Crystal & Case & Method & Remark & Result \\
\hline
dissociation of adsorbed MoO2Br2 into adsorbed MoOBr2 and O on Zn-precovered Mo(110) (14.3 Zn atoms per nm²) & slab cell with a surface area of 1.12 nm² & r2SCAN+rVV10//rev-vdW-DF2 & the same calculation in rev-vdW-DF2 missed its lab check on clean surfaces' barriers; DFT didn't follow the whole path & ETS − EIS, with the adsorbed reactant as initial state 1.20 eV; transition-state energy relative to the gas-phase reactant -0.62 eV; difference in gas-referenced transition-state energy between the covered and clean surfaces (covered − clean) 5.09 eV \\
the reaction RuF* → Ru* + F* on Ru(0001) precovered with 23.6 B per nm² & 1.02 nm² cell & RPBE//rev-vdW-DF2 & the layer has a lower arrangement that the search missed; the search may have missed a lower arrangement of the layer; only an estimate, as no saddle converged; the top lies below the separated reactants or products & ETS − EIS, with the adsorbed reactant as initial state -0.02 eV; difference in gas-referenced transition-state energy between the covered and clean surfaces (covered − clean) -2.25 eV \\